Calculated properties

Calculations on gaseous SiHMe2 (name: hydridodimethylsilicon) with r²SCAN-D4//ωB97X-D3(BJ) (remark: not checked against measurements) yield a vertical ionization energy of 7.79 eV, an adiabatic ionization energy of 6.84 eV, a vertical electron affinity of 0.19 eV and an anion vertical detachment energy of 1.28 eV.
With r²SCAN-D4//ωB97X-D3(BJ), we obtain for gaseous RuMeCl2 (name: dichloro(methyl)ruthenium) (remark: not checked against measurements) a vertical ionization energy of 8.89 eV, a vertical electron affinity of 2.19 eV, an adiabatic electron affinity of 2.32 eV and an anion vertical detachment energy of 2.45 eV.
With ωB97M-V//ωB97X-D3(BJ), we obtain for gaseous GaMe(SMe) (name: (methanethiolato)(methyl)gallium) (remark: not checked against measurements) a vertical ionization energy of 7.38 eV, an adiabatic ionization energy of 6.37 eV, a vertical electron affinity of 1.13 eV, an adiabatic electron affinity of 1.64 eV and an anion vertical detachment energy of 1.97 eV.
With PBE0-D3(BJ)//ωB97X-D3(BJ), we obtain for gaseous PhCOOH (name: benzoic acid) a vertical ionization energy of 9.49 eV and an adiabatic ionization energy of 9.26 eV.
With r²SCAN-D4//ωB97X-D3(BJ), we obtain for gaseous TaCl2(OEt) (name: dichloro(ethoxo)tantalum) (remark: not checked against measurements) a vertical ionization energy of 6.78 eV, an adiabatic ionization energy of 6.66 eV, a vertical electron affinity of 0.43 eV, an adiabatic electron affinity of 0.69 eV and an anion vertical detachment energy of 0.99 eV.
With ωB97M-V//ωB97X-D3(BJ), we obtain for gaseous AlPhCl2 (name: dichloro(phenyl)aluminium) (remark: not checked against measurements) a vertical ionization energy of 9.46 eV, an adiabatic ionization energy of 9.13 eV, an adiabatic electron affinity of 0.84 eV and an anion vertical detachment energy of 1.94 eV.
Calculations on gaseous SiCl(OSiH3) (name: chloro(siloxo)silicon) with PBE0-D3(BJ)//ωB97X-D3(BJ) (remark: not checked against measurements) yield a vertical ionization energy of 9.72 eV, an adiabatic ionization energy of 8.94 eV, a vertical electron affinity of 0.48 eV, an adiabatic electron affinity of 0.81 eV and an anion vertical detachment energy of 1.11 eV.
With CCSD(T)//ωB97X-D3(BJ), we obtain for gaseous SnCl(NH2)3 (name: triamidochlorotin) (remark: not checked against measurements) a vertical ionization energy of 10.04 eV, an adiabatic ionization energy of 8.92 eV, an adiabatic electron affinity of 0.77 eV and an anion vertical detachment energy of 2.29 eV.
With CCSD(T)//ωB97X-D3(BJ), we obtain for gaseous TiEtCl3 (name: trichloro(ethyl)titanium) (remark: not checked against measurements) a vertical ionization energy of 10.11 eV, an adiabatic ionization energy of 9.33 eV, a vertical electron affinity of 1.60 eV, an adiabatic electron affinity of 2.09 eV and an anion vertical detachment energy of 2.51 eV.
Calculations on gaseous OsF5 (name: osmium pentafluoride) with ωB97M-V//ωB97X-D3(BJ) (remark: not checked against measurements) yield a vertical ionization energy of 12.02 eV, an adiabatic ionization energy of 11.30 eV, a vertical electron affinity of 3.53 eV, an adiabatic electron affinity of 4.15 eV and an anion vertical detachment energy of 5.01 eV.
With CCSD(T)//ωB97X-D3(BJ), we obtain for gaseous CClBr3 (name: tribromochloromethane) a vertical ionization energy of 10.43 eV.
With PBE0-D3(BJ)//ωB97X-D3(BJ), we obtain for gaseous TiCpF2 (name: (cyclopentadienyl)difluorotitanium) (remark: not checked against measurements) a vertical ionization energy of 7.87 eV, an adiabatic ionization energy of 7.72 eV and a vertical electron affinity of 0.21 eV.
Calculations on gaseous GeCl2(OH)2 (name: dichlorodihydroxygermane) with B2GP-PLYP-D3(BJ)//ωB97X-D3(BJ) (remark: not checked against measurements) yield a vertical ionization energy of 11.86 eV, an adiabatic ionization energy of 11.13 eV, an adiabatic electron affinity of 1.29 eV and an anion vertical detachment energy of 3.37 eV.
Calculations on gaseous Ru(allyl)Br(CO)2 (name: (allyl)bromodicarbonylruthenium) with r²SCAN-D4//ωB97X-D3(BJ) (remark: not checked against measurements) yield a vertical ionization energy of 8.25 eV, an adiabatic ionization energy of 8.06 eV, a vertical electron affinity of 1.44 eV, an adiabatic electron affinity of 2.08 eV and an anion vertical detachment energy of 2.50 eV.
With PBE0-D3(BJ)//ωB97X-D3(BJ), we obtain for gaseous LiMe (name: methyllithium) (remark: not checked against measurements) a vertical ionization energy of 7.43 eV, an adiabatic ionization energy of 6.77 eV and a vertical electron affinity of 0.40 eV.
With ωB97M-V//ωB97X-D3(BJ), we obtain for gaseous GeCl3(OtBu) (name: (tert-butoxy)trichlorogermane) (remark: not checked against measurements) a vertical ionization energy of 10.53 eV, a vertical electron affinity of 0.04 eV, an adiabatic electron affinity of 1.58 eV and an anion vertical detachment energy of 3.33 eV.
Calculations on gaseous WS2 (name: tungsten disulfide) with PBE0-D3(BJ)//ωB97X-D3(BJ) (remark: not checked against measurements; a ground state's spin is unsure) yield a vertical ionization energy of 8.25 eV, an adiabatic ionization energy of 8.09 eV, a vertical electron affinity of 2.22 eV and an adiabatic electron affinity of 2.51 eV.
Calculations on gaseous W(OH) (name: hydroxotungsten) with ωB97M-V//ωB97X-D3(BJ) (remark: not checked against measurements; a ground state's spin is unsure) yield a vertical ionization energy of 7.56 eV, an adiabatic ionization energy of 7.50 eV, a vertical electron affinity of 0.70 eV and an adiabatic electron affinity of 0.83 eV.
Calculations on gaseous Mo(OAc)2 (name: bis(acetato)molybdenum) with PBE0-D3(BJ)//ωB97X-D3(BJ) (remark: not checked against measurements) yield a vertical ionization energy of 8.04 eV, an adiabatic ionization energy of 7.23 eV and a vertical electron affinity of 0.12 eV.
With B2GP-PLYP-D3(BJ)//ωB97X-D3(BJ), we obtain for gaseous AsH2(OSiMe3) (name: (trimethylsiloxy)arsine) (remark: not checked against measurements) a vertical ionization energy of 9.72 eV, an adiabatic ionization energy of 8.73 eV, an adiabatic electron affinity of -0.01 eV and an anion vertical detachment energy of 1.85 eV.
With B2GP-PLYP-D3(BJ)//ωB97X-D3(BJ), we obtain for gaseous benzotriazole a vertical ionization energy of 9.10 eV and an adiabatic ionization energy of 8.90 eV.
With CCSD(T)//ωB97X-D3(BJ), we obtain for gaseous ZrMe4 (name: tetramethylzirconium) (remark: not checked against measurements) a vertical ionization energy of 9.47 eV, an adiabatic ionization energy of 8.63 eV, an adiabatic electron affinity of 0.11 eV and an anion vertical detachment energy of 0.65 eV.
With B2GP-PLYP-D3(BJ)//ωB97X-D3(BJ), we obtain for gaseous RuCpH(CO)2 (name: dicarbonyl(cyclopentadienyl)hydridoruthenium) (remark: not checked against measurements) a vertical ionization energy of 8.53 eV and an adiabatic ionization energy of 7.93 eV.
Calculations on gaseous CHF2 (name: difluoromethyl radical) with ωB97M-V//ωB97X-D3(BJ) (remark: not checked against measurements) yield a vertical ionization energy of 9.94 eV and an anion vertical detachment energy of 1.80 eV.